Simulation summary

We ran PBEsol on BeInAlTeSe3 (space group P1) and found that its formation energy from the elements is -0.6 eV atom⁻¹.